Computed values

Neutral V_Mn in Li₂MnF₅ (C2/c, #15) (32-atom cell, from the pure elements) was studied in r2SCAN+rVV10, where its formation energy E_f equals 7.93 eV.
The (10-10) surface of CoPt2O6 (P-31m) (13.2 Å film) was studied in GGA-PBEsol, where its density of states within about 0.2 eV of the Fermi energy equals 0.730 states/eV per atom, its spin polarisation near the Fermi level equals -13.85 % and its largest local magnetic moment (spin contribution) equals 2.572 Bohr magnetons.